Relaxed structures from a DFT study of Mg substituting for Ni at the Σ3 (111)[1-10] symmetric tilt grain boundary in CsCl-type NiAl

They can include metastable forms and reference structures, such as a clean host or a free molecule. Learned potentials proposed many of the starting structures, and made any amorphous part.

A bicrystal and its third vector (Al64MgNi63), relaxed in r2SCAN:
128
Lattice="8.0999 0 -0.0003 4.05 7.0148 -0.0003 -0.0008 -0.0005 27.1988" pbc="T T T"
Al 1.018 0.588 0
Al 5.068 0.592 -0.001
Al 3.046 4.094 -0.001
Al 7.09 4.094 -0.001
Ni 5.068 2.926 1.184
Ni 9.118 2.921 1.18
Ni 7.089 6.436 1.18
Ni 11.147 6.436 1.18
Al 9.118 5.265 1.735
Al 3.044 1.758 1.764
Al 7.092 1.758 1.764
Al 5.068 5.264 1.764
Ni 1.018 0.588 2.577
Ni 5.068 0.583 2.575
Ni 3.039 4.098 2.576
Ni 7.097 4.098 2.575
Al 5.068 2.927 3.522
Al 9.118 2.923 3.527
Al 7.09 6.436 3.527
Al 11.146 6.436 3.527
Ni 9.118 5.265 4.247
Ni 3.04 1.756 4.298
Ni 7.097 1.756 4.298
Ni 5.068 5.269 4.298
Al 1.019 0.589 5.116
Al 5.069 0.585 5.107
Al 3.041 4.098 5.107
Al 7.097 4.098 5.107
Ni 5.069 2.927 5.964
Ni 9.119 2.909 5.988
Ni 7.078 6.444 5.988
Ni 11.16 6.444 5.988
Al 9.119 5.265 6.721
Al 3.044 1.758 6.796
Al 7.093 1.758 6.796
Al 5.069 5.265 6.796
Ni 1.019 0.589 7.615
Ni 5.069 0.572 7.575
Ni 3.029 4.105 7.575
Ni 7.109 4.105 7.575
Al 5.069 2.927 8.367
Al 9.119 2.901 8.465
Al 7.071 6.447 8.465
Al 11.166 6.447 8.465
Ni 9.119 5.265 9.123
Ni 3.055 1.764 9.335
Ni 7.083 1.764 9.335
Ni 5.069 5.253 9.336
Al 5.069 0.467 10.023
Al 2.938 4.157 10.023
Al 7.2 4.157 10.023
Al 1.019 0.589 10.095
Mg 5.069 2.927 11.015
Ni 9.119 2.911 11.049
Ni 7.08 6.443 11.049
Ni 11.159 6.443 11.049
Al 9.119 5.266 11.794
Al 2.965 1.713 11.958
Al 7.173 1.713 11.958
Al 5.069 5.357 11.958
Ni 5.069 0.599 12.405
Ni 3.053 4.092 12.405
Ni 7.086 4.092 12.405
Ni 1.019 0.589 12.487
Al 9.119 2.969 13.644
Al 7.131 6.414 13.644
Al 11.108 6.414 13.644
Al 5.069 2.927 13.719
Ni 1.019 0.589 14.815
Ni 5.069 0.592 14.804
Ni 3.046 4.095 14.804
Ni 7.092 4.095 14.804
Al 3.04 1.756 15.409
Al 7.099 1.756 15.409
Al 5.069 5.271 15.409
Al 9.119 5.266 15.395
Ni 5.069 2.927 16.232
Ni 9.119 2.929 16.216
Ni 7.095 6.434 16.216
Ni 11.143 6.434 16.216
Al 1.019 0.589 17.163
Al 5.068 0.586 17.157
Al 3.041 4.098 17.157
Al 7.096 4.098 17.157
Ni 3.045 1.759 17.929
Ni 7.091 1.759 17.929
Ni 5.068 5.263 17.93
Ni 9.118 5.265 17.93
Al 9.118 2.926 18.749
Al 7.093 6.434 18.749
Al 11.143 6.434 18.749
Al 5.068 2.927 18.753
Ni 1.018 0.588 19.614
Ni 5.068 0.586 19.614
Ni 3.041 4.097 19.614
Ni 7.095 4.097 19.614
Al 3.043 1.757 20.419
Al 7.093 1.757 20.419
Al 5.068 5.265 20.419
Al 9.118 5.265 20.42
Ni 5.068 2.927 21.221
Ni 9.118 2.927 21.222
Ni 7.093 6.434 21.222
Ni 11.143 6.434 21.222
Al 1.018 0.588 22.086
Al 5.068 0.588 22.087
Al 3.043 4.095 22.087
Al 7.092 4.095 22.087
Ni 3.042 1.757 22.91
Ni 7.093 1.757 22.909
Ni 5.067 5.265 22.91
Ni 9.117 5.265 22.911
Al 5.067 2.926 23.674
Al 9.117 2.926 23.674
Al 7.092 6.433 23.674
Al 11.142 6.433 23.674
Ni 1.017 0.587 24.618
Ni 5.066 0.587 24.619
Ni 3.041 4.095 24.619
Ni 7.091 4.095 24.619
Al 3.041 1.756 25.441
Al 7.092 1.756 25.441
Al 5.066 5.264 25.441
Al 9.117 5.264 25.441
Ni 5.066 2.925 26.017
Ni 9.116 2.927 26.017
Ni 7.092 6.432 26.017
Ni 11.14 6.432 26.017

A bicrystal and its third vector (Al16MgNi15), relaxed in r2SCAN:
32
Lattice="4.05 0 0 2.025 3.5074 0 0.0002 0 27.7152" pbc="T T T"
Ni 5.067 2.928 1.125
Al 3.042 1.759 1.693
Ni 1.017 0.59 2.52
Al 5.067 2.928 3.472
Ni 3.042 1.759 4.208
Al 1.017 0.59 5.046
Ni 5.067 2.928 5.943
Al 3.042 1.759 6.693
Ni 1.017 0.59 7.527
Al 5.067 2.928 8.42
Ni 3.042 1.759 9.116
Al 1.017 0.59 9.982
Mg 5.067 2.928 11.352
Ni 1.017 0.59 12.658
Al 3.042 1.759 12.934
Al 5.067 2.928 14.223
Ni 1.017 0.59 15.144
Al 3.042 1.759 15.948
Ni 5.067 2.928 16.682
Al 1.017 0.59 17.587
Ni 3.042 1.759 18.422
Al 5.067 2.928 19.202
Ni 1.017 0.59 20.066
Al 3.042 1.759 20.887
Ni 5.067 2.928 21.674
Al 1.017 0.59 22.547
Ni 3.042 1.759 23.371
Al 5.067 2.928 24.132
Ni 1.017 0.59 25.081
Al 3.042 1.759 25.899
Ni 5.067 2.928 26.476
Al 1.017 0.59 27.658
